DFT results

## Li2MnCrO4 [C2/m]
r²SCAN+U results
atomic volume: 9.0 Å³/atom

## TmNi4In [F-43m]
DFT-PBE results
remark: 4f levels left out
computed E_gap: 0.00 eV